DFT results

When monoclinic CuScAs2O7 (space group C2) is calculated with r²SCAN, the pressure derivative of the band gap is 4.6 meV/GPa, the calculated volumetric deformation potential of the energy gap is -0.52 eV, the calculated dE_g^dir/d ln V is -0.84 eV and the inverse volume compressibility is 113 GPa.